First-principles data

amorphous InGaZnO4 with a low mass density of 5.24 g cm⁻³, O atom (neighbours Ga at 1.87 Å (which has 4 O), Zn at 2.04 Å (4 O), In at 2.25 Å (6 O), In at 2.25 Å (5 O); 3.89 Å from the defect) at an O vacancy holding one H (charge -1; as H on metal; the missing O was bonded to 2 In and 2 Zn; nearest metals Zn at 2.1 Å, In at 2.2 Å, In at 2.3 Å, Zn at 2.3 Å and Ga at 3.4 Å) by r2SCAN ΔSCF (remark: not checked against measurements; a learned potential made the glass; it may ionize in a larger cell; metals trap two of the electrons, and in HSE06 such forms are almost never as stable as charge +1; without the cell's charged background, about 0.2 eV higher per unit of positive charge) → O 1s core-level binding energy shift relative to the O average in the defect-free film -0.11 eV